{"formula": "sinoite (Si2N2O)", "case": "Cr diffusing interstitially, path: the lowest for long-range travel along one line, charge +2", "xc": "HSE06", "remark": "a rival form or path lies close; the supercell may bias an open shell's anisotropy; not checked against measurements", "ΔP_min, lowest principal value of the transition-state elastic dipole tensor less the orientational average of the ground-state one (P > 0 for expansion) [eV]": -2.7, "intermediate principal value of the saddle-point elastic dipole tensor relative to the orientation-averaged ground state (positive = expansive) [eV]": 1.1, "largest principal value of the saddle-point elastic dipole tensor relative to the orientationally averaged ground-state dipole tensor (positive for lattice expansion) [eV]": 1.1}
{"formula": "MoC", "sg": "P-6m2", "case": "dissolved Li, rich limits set by the pure elements or spontaneous vacancies, ignoring other compounds", "xc": "PBEsol on r2SCAN geometries", "remark": "not checked against measurements", "activation energy for interstitial diffusion at equilibrium under Mo-rich conditions, referenced to the most stable site [eV]": 3.56, "activation energy for interstitial diffusion at equilibrium under C-rich conditions, referenced to the most stable site [eV]": 3.56}